{"compound": "gaseous HfCl3(NC4H8)", "system": "name: trichloro(pyrrolidino)hafnium", "method": "binary-encounter-Bethe (BEB) theory on G0W0 levels//ωB97X-D3(BJ)", "remark": "not checked against measurements", "σ_max (total electron-impact ionization) [Å²]": 27.2, "position of the maximum in the electron ionisation cross-section [eV]": 72}
{"compound": "reactant adduct in the vapor-phase protolysis step Pt(CH₃O)(CH₃)(CO)₂ + CH₃OH → Pt(CH₃O)₂(CO)₂ + CH₄", "system": "singlet", "method": "ωB97X-D3(BJ)", "separation of the hydrogen and carbon atoms between which the reaction forms a bond [Å]": 4.25, "MBO of the H–C bond that forms in the reaction": 0.00}
{"compound": "the third transition state in the aqueous cleavage of the Si-O bond of SiF3-OSiH3 (a cluster model of SiO2) by water (helped by acetic acid)", "system": "3 further explicit waters, etchant at 1 mol/L, associative path; at this point: 2 H transfers", "method": "B3LYP-D4/C-PCM", "silicon–oxygen separation along the bond to the leaving group [Å]": 1.830, "abs(ν_imag) [cm^-1]": 726}
{"compound": "α-quartz SiO2", "space_group": "P3221", "system": "Zr on Si's site next to interstitial Li, charge 0, spin 1/2, about C2 symmetry, nucleus: Si with 4 O at 1.59 to 1.62 Å, 3.2 Å from the atom with the most spin, mean of 2 alike", "method": "PBEsol on HSE06 geometries", "atomic spin population (Voronoi partitioning) [electrons]": 0.004}